Computed values

| formula | space group | case | experimental value | method | remark | electron affinity [eV] |
|---|---|---|---|---|---|---|
| alpha-cristobalite GeO2 | P41212 | (100) surface, 10.0 Å film | - | PBEsol+D3(BJ) | - | 5.05 |
| ScInN₂ | No. 123 | (110) slab, 11.4 Å thick film | - | PBE+D2 | - | 3.66 |
| corundum-type In2O3 | R-3c | (0001) surface, 9.7 Å film | In2O3 (Ia-3): electron affinity = 4.5 eV | DFT-PBE | - | 4.98 |
| 3R-MoSe₂ | No. 160 | 2D sheet, layer count 2 | - | r2SCAN+rVV10 | doubtful | 4.07 |
| GaSe | - | neutral Se vacancy in a sheet, simulation box of 36 atoms | - | DFT (LDA) | doubtful | 4.74 |
| HfTiS4 | P2/m | sheet, 1 layer | - | DFT-PBEsol | - | 5.71 |
| Pb₂TeS | No. 166 | (11-20) slab, 4.4 Å thick film | - | DFT-PBEsol | - | 3.36 |
| Li₂HCl | No. 166 | (11-20) slab, 8.3 Å thick film | - | HSE06@PBE | - | 1.42 |
| rutile (TiO₂) | - | (001) slab, 5.9 Å thick film | TiO2 (rutile, P42/mnm): electron affinity = 4 eV | vdW-DF | - | 4.12 |
| WSSe | No. 156 | 2D sheet, layer count 3 | - | PBE+D3(BJ) | doubtful | 5.25 |
| GaAlSb₂ | No. 160 | (11-20) slab, 4.3 Å thick film | - | PBE+D3 | - | 3.76 |
| AlGaAs₂ | No. 8 | (010) slab, 4.0 Å thick film | - | DFT (LDA) | - | 3.98 |
| anatase HfO2 | I41/amd | (001) surface, 10.6 Å film | HfO2 (phase not stated): electron affinity = 2.7 eV | DFT-PBE | - | 2.35 |
| PbSnO₃ | No. 63 | (110) slab, 12.4 Å thick film | - | DFT-r2SCAN | - | 3.43 |
| periclase (MgO) | - | (110) slab, 13.5 Å thick film | MgO (Fm-3m): electron affinity = 1 eV | HSEsol | - | 2.32 |
| Ge₂Sc₂Se₂Te₃ | No. 8 | (010) slab, 5.7 Å thick film | - | DFT-PBEsol | - | 3.67 |